DFT results

rubidium thorium chloride (Rb3ThCl7) (space group Cm) / r2SCAN+rVV10 / formation enthalpy -2.44 eV atom⁻¹